Computed values

compound & symmetry & system & theory & remark & result \\
\hline
La6Al2GeS14 & #143 & hole-type charge carriers & r2SCAN + spin-orbit coupling & - & Seebeck coefficient at 600 K (doping 1e+18 per cm³) 616 μV/K; Seebeck coefficient at 600 K (doping 1e+19 per cm³) 419 μV/K; Seebeck coefficient at 600 K (doping 1e+20 per cm³) 232 μV/K; Seebeck coefficient at 600 K (doping 1e+21 per cm³) 87 μV/K \\
La2ZnO4 & C2/m & electrons & r2SCAN + spin-orbit coupling & - & Seebeck coefficient at 600 K (doping 1e+18 per cm³) -513 μV/K; Seebeck coefficient at 600 K (doping 1e+19 per cm³) -317 μV/K; Seebeck coefficient at 600 K (doping 1e+20 per cm³) -139 μV/K \\
tetragonal TmAgTe2 & - & hole-type charge carriers & HSE & - & Seebeck coefficient at 600 K (doping 1e+18 per cm³) 476 μV/K; Seebeck coefficient at 600 K (doping 1e+19 per cm³) 285 μV/K; Seebeck coefficient at 600 K (doping 1e+20 per cm³) 141 μV/K; Seebeck coefficient at 600 K (doping 1e+21 per cm³) 78 μV/K \\
BaNiO3-type barium titanium selenide & - & n-type carriers & r2SCAN + spin-orbit coupling & The undoped crystal's own electrons and holes change the coefficient by 10 μV/K or more up to 10²⁰ per cm³ at 300 K, up to 10²¹ at 600 K and up to 10²¹ at 900 K, and the second set's often at heavier doping and lower temperature too. Those values, of which some even have their sign reversed, hang on the overlap, and on giving electrons and holes the same relaxation time. r2SCAN can close a real gap. HSE06 gives these bands no gap & Seebeck coefficient at 600 K (doping 1e+18 per cm³) -14 μV/K; Seebeck coefficient at 600 K (doping 1e+19 per cm³) -14 μV/K; Seebeck coefficient at 600 K (doping 1e+20 per cm³) -19 μV/K; Seebeck coefficient at 600 K (doping 1e+21 per cm³) -23 μV/K \\
uranyl metaborate & #15 & n-type carriers & r2SCAN + spin-orbit coupling & The electrons are so heavy that they may hop rather than move in bands, which the calculation assumes & Seebeck coefficient at 600 K (doping 1e+18 per cm³) -937 μV/K; Seebeck coefficient at 600 K (doping 1e+19 per cm³) -739 μV/K; Seebeck coefficient at 600 K (doping 1e+20 per cm³) -540 μV/K; Seebeck coefficient at 600 K (doping 1e+21 per cm³) -342 μV/K \\
cinnabar-type mercury(II) selenide & #154 & n-type carriers & r2SCAN + spin-orbit coupling & The undoped crystal's own electrons and holes change the coefficient by 10 μV/K or more up to 10¹⁸ per cm³ at 900 K, and the second set's often at heavier doping and lower temperature too. Those values hang on the gap, and on giving electrons and holes the same relaxation time. r2SCAN usually makes a gap too narrow. HSE06 gives these bands a gap of 1.40 eV & Seebeck coefficient at 600 K (doping 1e+18 per cm³) -498 μV/K; Seebeck coefficient at 600 K (doping 1e+19 per cm³) -300 μV/K; Seebeck coefficient at 600 K (doping 1e+20 per cm³) -117 μV/K \\
Sr2GeF8 & C2/m & holes & r2SCAN + spin-orbit coupling & - & Seebeck coefficient at 600 K (doping 1e+18 per cm³) 777 μV/K; Seebeck coefficient at 600 K (doping 1e+19 per cm³) 578 μV/K; Seebeck coefficient at 600 K (doping 1e+20 per cm³) 380 μV/K; Seebeck coefficient at 600 K (doping 1e+21 per cm³) 180 μV/K \\
BiInTe & #62 & hole-type charge carriers & r2SCAN + spin-orbit coupling & The undoped crystal's own electrons and holes change the coefficient by 10 μV/K or more up to 10¹⁹ per cm³ at 600 K and up to 10²⁰ at 900 K, and the second set's often at heavier doping and lower temperature too. Those values, of which some even have their sign reversed, hang on the gap, and on giving electrons and holes the same relaxation time. r2SCAN usually makes a gap too narrow. HSE06 gives these bands a gap of 0.37 eV & Seebeck coefficient at 600 K (doping 1e+18 per cm³) -60 μV/K; Seebeck coefficient at 600 K (doping 1e+19 per cm³) 262 μV/K; Seebeck coefficient at 600 K (doping 1e+20 per cm³) 186 μV/K; Seebeck coefficient at 600 K (doping 1e+21 per cm³) 47 μV/K \\
Al5P3S3 & #25 & hole-type charge carriers & HSE06 + spin-orbit coupling & - & Seebeck coefficient at 600 K (doping 1e+18 per cm³) 685 μV/K; Seebeck coefficient at 600 K (doping 1e+19 per cm³) 487 μV/K; Seebeck coefficient at 600 K (doping 1e+20 per cm³) 288 μV/K; Seebeck coefficient at 600 K (doping 1e+21 per cm³) 89 μV/K \\
ytterbium diiodide & #164 & n-type carriers & HSE06 + spin-orbit coupling & - & Seebeck coefficient at 600 K (doping 1e+18 per cm³) -652 μV/K; Seebeck coefficient at 600 K (doping 1e+19 per cm³) -454 μV/K; Seebeck coefficient at 600 K (doping 1e+20 per cm³) -261 μV/K; Seebeck coefficient at 600 K (doping 1e+21 per cm³) -100 μV/K \\
Li2SeO4·H2O & #4 & n-type carriers & HSE06 + spin-orbit coupling & - & Seebeck coefficient at 600 K (doping 1e+18 per cm³) -531 μV/K; Seebeck coefficient at 600 K (doping 1e+19 per cm³) -335 μV/K; Seebeck coefficient at 600 K (doping 1e+20 per cm³) -153 μV/K; Seebeck coefficient at 600 K (doping 1e+21 per cm³) -37 μV/K \\
β-barium tetraborate & - & n-type carriers & r2SCAN + spin-orbit coupling & - & Seebeck coefficient at 600 K (doping 1e+18 per cm³) -703 μV/K; Seebeck coefficient at 600 K (doping 1e+19 per cm³) -505 μV/K; Seebeck coefficient at 600 K (doping 1e+20 per cm³) -308 μV/K; Seebeck coefficient at 600 K (doping 1e+21 per cm³) -120 μV/K \\
molybdenite (moly disulfide) & #194 & n-type carriers & r2SCAN + spin-orbit coupling & The undoped crystal's own electrons and holes change the coefficient by 10 μV/K or more up to 10¹⁸ per cm³ at 900 K, and the second set's often at heavier doping and lower temperature too. Those values hang on the gap, and on giving electrons and holes the same relaxation time. r2SCAN usually makes a gap too narrow. HSE06 gives these bands a gap of 1.46 eV & Seebeck coefficient at 600 K (doping 1e+18 per cm³) -734 μV/K; Seebeck coefficient at 600 K (doping 1e+19 per cm³) -536 μV/K; Seebeck coefficient at 600 K (doping 1e+20 per cm³) -339 μV/K; Seebeck coefficient at 600 K (doping 1e+21 per cm³) -152 μV/K \\
Ruddlesden-Popper rubidium tetrachlorocadmate & - & hole-type charge carriers & HSE06 + spin-orbit coupling & - & Seebeck coefficient at 600 K (doping 1e+18 per cm³) 755 μV/K; Seebeck coefficient at 600 K (doping 1e+19 per cm³) 557 μV/K; Seebeck coefficient at 600 K (doping 1e+20 per cm³) 362 μV/K; Seebeck coefficient at 600 K (doping 1e+21 per cm³) 182 μV/K \\
NaBN2H6 & P21/c & electrons & r2SCAN + spin-orbit coupling & - & Seebeck coefficient at 600 K (doping 1e+18 per cm³) -687 μV/K; Seebeck coefficient at 600 K (doping 1e+19 per cm³) -489 μV/K; Seebeck coefficient at 600 K (doping 1e+20 per cm³) -294 μV/K; Seebeck coefficient at 600 K (doping 1e+21 per cm³) -116 μV/K \\
K3BaCu7S6 & #12 & n-type carriers & r2SCAN + spin-orbit coupling & The undoped crystal's own electrons and holes change the coefficient by 10 μV/K or more up to 10¹⁹ per cm³ at 600 K and up to 10²⁰ at 900 K, and the second set's often at heavier doping and lower temperature too. Those values hang on the gap, and on giving electrons and holes the same relaxation time. r2SCAN usually makes a gap too narrow. HSE06 gives these bands a gap of 1.12 eV & Seebeck coefficient at 600 K (doping 1e+18 per cm³) -166 μV/K; Seebeck coefficient at 600 K (doping 1e+19 per cm³) -276 μV/K; Seebeck coefficient at 600 K (doping 1e+20 per cm³) -151 μV/K; Seebeck coefficient at 600 K (doping 1e+21 per cm³) -27 μV/K \\